formula  case  method  mean formation energy per adsorbate (0.9 per nm², against NH3(g) and H2(g)) [eV]  mean formation energy per adsorbate (3.7 per nm², against NH3(g) and H2(g)) [eV]  mean formation energy per adsorbate (5.6 per nm², against NH3(g) and H2(g)) [eV]  mean formation energy per adsorbate (7.5 per nm², against NH3(g) and H2(g)) [eV]  mean formation energy per adsorbate (9.4 per nm², against NH3(g) and H2(g)) [eV]  mean formation energy per adsorbate (11.2 per nm², against NH3(g) and H2(g)) [eV]
NH2* on Rh(211)  1.07 nm² cell  RPBE//rev-vdW-DF2  -0.52  -0.33  -0.15  0.02  0.19  0.40